{"formula": "silanol-terminated SiO2 (α-cristobalite, (101) face) with 4.9 single ≡Si–OH sites per nm²", "case": "intact adsorbed pyrrole, coverage 0.61 per nm²", "xc": "r²SCAN on r²SCAN+rVV10 geometries", "ΔVL on adsorption with respect to the adsorbate-free substrate [eV]": -0.08}